According to HSE06, Y2LiSb4 (space group P-4m2) (on the lattice of Y2ZnSb4) has a DOS near E$_F$ (about ±0.2 eV) of 0.329 states/eV per atom. According to HSE06, L21 InPt$_2$Sc has a DOS near E$_F$ (about ±0.2 eV) of 0.341 states/eV per atom and an avg. Fermi velocity v$_F$ of 9.512 10⁵ m/s.